Calculated properties

gaseous Cr(CO)5(NCMe)⁺, doublet, cation of: (acetonitrile)pentacarbonylchromium by ωB97X-D3(BJ) => center–ligand internuclear distance R(Cr–C) 1.982 angstrom, R_Cr–N 2.060 angstrom, minimum bond angle θ(C–Cr–C) 85 °, maximum C-Cr-C angle 179 °, smallest C–Cr–N bond angle 89 °, max. bond angle C-Cr-N 180 °